Calculated properties

DD-RSH-CAM, as a correction to r2SCAN predicts that the (001) surface of Cs2Li2SeS (Pmma) has an ionisation energy by DD-RSH-CAM at the most stable face of 3.11 eV and an electron affinity by DD-RSH-CAM of -1.29 eV.
DD-RSH-CAM, with the vacuum from r2SCAN predicts that the Tl2SnB6O12 (0001) surface (R-3) has an ionisation energy by DD-RSH-CAM at the most stable face of 7.31 eV.
DD-RSH-CAM, as a correction to r2SCAN gives the CsBSe2 (10-11) surface (R-3c) (remark: about 0.8 eV less on a face of like energy) an ionisation energy by DD-RSH-CAM at the most stable face of 6.43 eV and an electron affinity by DD-RSH-CAM of 1.68 eV.
DD-RSH-CAM, as a correction to r2SCAN predicts that the Cs2SnF4 (010) surface (Cmcm) (remark: about 1.2 eV less on a face of like energy) has an ionisation energy by DD-RSH-CAM at the most stable face of 5.83 eV and an electron affinity by DD-RSH-CAM of 1.60 eV.